[GGA-PBEsol] CrSi2-type TaGe2, +2.25% (0001) biaxial strain, out-of-plane dimension fixed: density of electronic states g(E) within roughly 0.2 eV on either side of the Fermi level = 0.372 states/eV per atom, strain energy = 17.97 meV per atom, avg. in-plane stress (+ = tension) = 7.761 GPa
[GGA-PBEsol] MoVN2 (R-3m, #166): density of electronic states g(E) within roughly 0.2 eV on either side of the Fermi level = 0.795 states/eV per atom, average band velocity magnitude at EF = 4.176 10⁵ m/s